Calculated properties

According to r²SCAN, La2LuScO6(11-20) surface in R3 has a surface energy of 1.12 J m⁻². At the GGA-PBE level, ThPa3(110) surface in Pm-3m shows a surface energy of 1.53 J m⁻². According to GGA-PBE, AuNbS2(0001) surface in P-6m2 has a surface energy of 0.83 J m⁻². According to r2SCAN+rVV10, thallium fluoride(110) surface in P4/nmm has a surface energy of 0.28 J m⁻². At the r2SCAN+rVV10 level, the (0001) surface of KZrTe2 in R-3m shows a surface energy of 0.53 J m⁻². According to GGA-PBE, the (110) surface of YPt in Pm-3m has a surface energy of 1.00 J m⁻². According to r2SCAN+rVV10, Ba2IrPtGa2(10-12) surface in P-6m2 has a surface energy of 0.82 J m⁻². According to r²SCAN, Mo3P7(211) surface in Im-3m has a surface energy of 1.07 J m⁻². At the r²SCAN level, Heusler Pd2ZrIn(211) surface shows a surface energy of 1.62 J m⁻². According to r2SCAN+rVV10, the (107) surface of Li2Ce4N4S3 in I4/mmm has a surface energy of 0.93 J m⁻². At the r²SCAN level, IrPtSi3(10-10) surface in P-3m1 (another cut of the same face) shows a surface energy of 1.52 J m⁻². At the GGA-PBE level, the (021) surface of CuZn2Te3 in Cmc21 shows a surface energy of 0.31 J m⁻². At the r2SCAN+rVV10 level, Pt2TlSb(10-10) surface in P-6m2 shows a surface energy of 1.05 J m⁻². At the r²SCAN level, IrPtSi(111) surface in Pnma shows a surface energy of 2.40 J m⁻². At the r²SCAN level, Ti2Ir3Au(001) surface in P4/nmm shows a surface energy of 1.19 J m⁻². At the r2SCAN+rVV10 level, CdGaI3(02-21) surface in R-3 (remark: perhaps lowered by a distortion) shows a surface energy of 0.22 J m⁻². At the r2SCAN+rVV10 level, Ag2Cd3Cl8(0001) surface in R-3m (another cut of the same face) shows a surface energy of 0.12 J m⁻². At the r2SCAN+D4 level, the (001) surface of HfNI in Pmmn shows a surface energy of 0.09 J m⁻². According to r²SCAN, TiIrPt2(112) surface in P4/nmm has a surface energy of 1.97 J m⁻². According to r²SCAN, Ta6CN2(21-31) surface in P-31m has a surface energy of 3.00 J m⁻². According to GGA-PBE, the (0001) surface of BaAu2 in P6/mmm has a surface energy of 0.64 J m⁻². At the r²SCAN level, Li2Ac3Rh7(001) surface in Cm shows a surface energy of 1.09 J m⁻². At the r²SCAN level, TlHf3S6(0001) surface in P-62m (another cut of the same face) shows a surface energy of 0.15 J m⁻². According to GGA-PBE, BaPtGe3(100) surface in I4mm has a surface energy of 0.68 J m⁻². According to r2SCAN+rVV10, AcPd2Pb(110) surface in Fm-3m has a surface energy of 0.69 J m⁻². At the r2SCAN+rVV10 level, Th2Ni2In(110) surface in P4/mbm (treated as non-magnetic) shows a surface energy of 1.69 J m⁻². At the r²SCAN level, AcCuSi3(111) surface in I4mm shows a surface energy of 0.92 J m⁻². According to GGA-PBE, Ba4Bi3(100) surface in I-43d has a surface energy of 0.35 J m⁻². According to r2SCAN+rVV10, V2CN(10-14) surface in R-3m has a surface energy of 1.60 J m⁻². According to GGA-PBE, CsTi2SeS3(10-11) surface in R-3m has a surface energy of 0.25 J m⁻². At the r²SCAN level, BaPt(10-11) surface in P63/mmc shows a surface energy of 0.77 J m⁻². According to r²SCAN, ThRhC2(111) surface in Amm2 has a surface energy of 1.28 J m⁻².